DFT results

NaNi2Al2Ge2SbO12 (P-1) was studied in r2SCAN+U, where its spin-spiral stabilization energy relative to the most stable collinear configuration equals 0.0 meV per magnetic atom, its spin-spiral rotation angle per unit length equals 0 ° per nm and its departure from collinearity between the closest mutually rotated neighbouring moments in the spiral equals 0.00 degrees.